KNaTe (Pnma) by r2SCAN+rVV10 -> formation energy -1.21 eV/atom
shandite-type Ni3Pb2Se2 (R-3m, rhombohedral) by r2SCAN -> formation energy -0.27 eV/atom
NbW8Mn (R3m, rhombohedral) by r2SCAN -> formation energy 0.04 eV/atom
Li2Mg2HfO5 (C2/m) by r2SCAN -> formation energy -2.96 eV/atom
Rb2LuYO4 (P2/m, monoclinic) by r2SCAN -> formation energy -2.95 eV/atom
Rb3Mn2P2F (I4/mmm, tetragonal) by r2SCAN -> formation energy -1.19 eV/atom
Cu2ZnB2S5 (C2, monoclinic) by HSE06 -> formation energy -0.52 eV/atom
Ni3Be2Sb2 (R-3m, rhombohedral), no spin by r2SCAN+rVV10 -> formation energy -0.26 eV/atom